Simulation summary

| crystal | symmetry | system | method | remark | result | measured |
|---|---|---|---|---|---|---|
| B2AsSb | P-4m2 | -2.25% strain along [001], no Poisson relaxation | HSE06 | - | computed bandgap energy 1.22 eV | - |
| RhNiMg2 | P4/mmm | - | PBEsol | without LO-TO splitting | maximum zone-center phonon frequency (no LO-TO splitting) 344 1/cm | - |
| gupeiite (Fe3Si) | - | - | r²SCAN | without LO-TO splitting | maximum zone-center phonon frequency (no LO-TO splitting) 346 1/cm | - |
| V3Co4Zn | R-3m | - | r²SCAN | - | mean density of states in a window of roughly ±0.2 eV centred on EF 0.605 states/eV per atom; spin polarization ratio near the Fermi energy 98.53 %; maximum local spin moment 1.430 μ_B | - |
| CaAg4P2 | Cmmm | +1.6% (001) biaxial strain | LDA | - | mean density of states in a window of roughly ±0.2 eV centred on EF 0.273 states/eV per atom | - |
| RbTaOI2Br2 | C2 | - | HSE06+D3(BJ) | - | polycrystalline transverse sound velocity 1.645 km/s; Debye temperature from elastic wave velocities 175.1 K | - |
| Ca3SbIBr2 | P4/mmm | - | r²SCAN+D3(BJ)+SOC | - | reciprocal of the direction-averaged inverse hole effective mass 0.310 m_e | - |
| YScGa2N4 | C2/m | - | LDA | - | V/N 11.0 Å³/atom | - |
| Pb2CdS3 | Cmcm | - | r²SCAN | - | heat of formation -0.69 eV/atom | - |
| TaPt5 | P2/m | - | PBEsol | - | V/N 15.3 Å³/atom | - |
| AlScN2 | C2/m | +1.5% biaxial strain in the (100) plane | RS-DDH | - | computed direct band gap 2.377 eV | - |
| body-centered cubic SF6 | - | 2 GPa | LDA | - | computed bandgap energy 6.30 eV | - |
| Hg3PbS3Te | Pmn21 | - | HSEsol | - | computed direct band gap 1.289 eV; reciprocal of the direction-averaged inverse hole effective mass 0.577 m_e | - |
| HfGeN2O | I4mm | - | r²SCAN | - | mass density 6.468 g/cm3; ⟨dNN⟩ 1.891 Å; cell parameter a 3.816 Å; c-axis lattice parameter 10.41 Å; average distance from the Ge site to its 5 nearest neighbors 1.960 Å | - |
| TiO2-II | Pbcn | - | r²SCAN | - | lowest zone-center optical phonon frequency (negative if imaginary) 147.4 1/cm; directionally averaged lattice thermal conductivity κL at room temperature 7.681 W/m·K; isotropic average of the lattice thermal conductivity tensor at room temperature in the absence of isotopic disorder 7.711 W/m·K | TiO2 (phase not stated): thermal conductivity = 3.4 W/(m K) (ceramic, commercial substrate) |
| Pd3TeSe5 | R3 | - | HSE06 | - | heat of formation -0.32 eV/atom | - |
| NiAl5 | C2/m | - | EAM (force field) | - | bulk modulus 92 GPa | - |
| Si3As4 | Fd-3m | - | PBEsol | - | V/N 19.7 Å³/atom | - |
| Hf4V2CN | P-3m1 | - | r²SCAN | - | mass density 11.06 g/cm3; ⟨dNN⟩ 2.423 Å; cell parameter a 3.182 Å; c-axis lattice parameter 14.41 Å; average distance from the Hf site to its 3 nearest neighbors 2.270 Å | - |
| WRu5 | P-62m | - | PBEsol | - | C33 689.8 GPa; C44 199.0 GPa; unscreened plasma energy averaged over polarisation directions 5.487 eV; in-plane Drude plasma frequency 5.699 eV; bulk resistivity × MFP, directional mean 8.247 10⁻¹⁶ Ω m²; basal-plane resistivity scaling figure of merit (ρ0λ) 7.756 10⁻¹⁶ Ω m² | - |
| InNiF6 | R-3 | uniaxial strain ∥ [0001]: -1.5% | PBEsol | - | mean density of states in a window of roughly ±0.2 eV centred on EF 0.465 states/eV per atom; spin polarization ratio near the Fermi energy 99.99 %; maximum local spin moment 0.795 μ_B | - |
| KInGe | P-6m2 | - | r²SCAN | - | mean density of states in a window of roughly ±0.2 eV centred on EF 0.071 states/eV per atom | - |
| TiCuAl2 | R3m | - | PBEsol | - | V/N 14.7 Å³/atom | - |
| ZrCuGeSi | P4/nmm | - | HSEsol | without LO-TO splitting | maximum zone-center phonon frequency (no LO-TO splitting) 358 1/cm | - |
| Mg2SnGeO6 | R3 | - | MACE-MPA-0 (machine-learned potential) | - | heat of formation -2.25 eV/atom | - |
| GdCo2Si2 | I4/mmm | - | mBEEF | - | mean density of states in a window of roughly ±0.4 eV centred on EF 0.426 states/eV per atom; maximum local spin moment 6.940 μ_B | - |
| NiAs-type BaO | P63/mmc | uniaxial strain ∥ [1-100]: -2.4% | r²SCAN | - | E(ε) − E(0) 2.775 meV atom⁻¹; tension-positive uniaxial stress -1.768 GPa | - |
| SiSbSe3 | R-3 | - | r²SCAN+D3(BJ) | - | effective mass of electrons 0.18 m_e | - |
| Mg4InSn | P4/mmm | - | PBEsol | - | lowest zone-center optical phonon frequency (negative if imaginary) 72.00 1/cm | - |
| TaPt2Ni | I4/mmm | - | rev-vdW-DF2 | - | mean density of states in a window of roughly ±0.2 eV centred on EF 0.426 states/eV per atom; ⟨vF⟩ 4.780 10⁵ m/s | - |
| Cd5HgS4Te2 | P1 | - | r²SCAN | - | computed bandgap energy 0.69 eV | - |
| In2SSe2 | R-3m | - | RPA@r²SCAN | - | heat of formation -0.66 eV/atom | - |